Computed values

DFT-LDA gives a Ga-for-Sn substitution in Ca3Al4Sn2 (P31m, No. 157) (sublattice concentration 1/6) an electronic density of states near the Fermi level (within about 0.4 eV) of 0.344 states/eV per atom.
PET-OMat-S (machine-learned potential) gives Ag substituting for Pd (next to 6 Cu and 8 Pd) in Pd7Cu4Ga (P-3m1) (1 in 21) a substitutional energy of 0.1 eV.
r2SCAN+rVV10 predicts that Ti2Ir2NiCuAl2 (P-4m2, No. 115) has an electronic density of states near the Fermi level (within about 0.4 eV) of 0.664 states/eV per atom.
r2SCAN meta-GGA gives a (010) film of SrAu2AgGe (about 9 Å thick ({100} on the underlying tetragonal axes), with Si for the outermost Ge) an electronic density of states near the Fermi level (within about 0.2 eV) of 0.383 states/eV per atom.
r2SCAN meta-GGA gives a neutral Cu antisite on the Al site in PtCu2Al (I-4m2, No. 119) (supercell size: 32 atoms) a mean outward NN displacement Δr around the defect of -0.013 Å and a maximum atomic displacement in the host lattice of 0.044 Å.
r2SCAN+D3(BJ)-ATM+SOC gives a (100)-oriented surface of SrB2C2 (P4/mbm, No. 127) (slab thickness = 13.5 Å) an E_vac − E_CBM of 4.0 eV.
DD-r2SCANH gives a neutral Ba vacancy in Ba4CaF10 (I4/m, No. 87) (supercell size: 30 atoms) (remark: doubtful) a theoretical largest energy gap near the Fermi level of 6.768 eV.
HSE06 hybrid DFT gives BaCaSnAs2 (Cmc21, No. 36) a theoretical E_gap of 1.0 eV.